With mTASK, we obtain for ZnMg2O3 (Ama2, no. 40) a theoretical width of the largest electronic gap close to EF of 4.381 eV and a theoretical occupied-unoccupied gap of 4.381 eV.
With HSE06 hybrid DFT, we obtain for the neutral point defect v_Sc (site 1 of 5) in ordered Sc0.875Al0.125N (P2/m, no. 10) (32-atom supercell) a theoretical width of the largest electronic gap close to EF of 0.959 eV and a theoretical occupied-unoccupied gap of 0.000 eV.